compound  space group  theory  result
Nb4FeSi  P4/mcc  r2SCAN  cell volume per atom 16 Å3/atom
KSbSe2  R-3m  r2SCAN+rVV10  calculated density 4.59 g/cm³; energy relative to competing phases 26 meV per atom; cohesive energy 3.07 eV per atom